First-principles data

In₃ZrHf₂Mg₆ (No. 12), 4 GPa
functional: r2SCAN+rVV10
theoretical band gap: 0.00 eV

Rb2AuH (R-3m), on the lattice of Cs2AuH
functional: DD-PBE0
theoretical band gap: 4.02 eV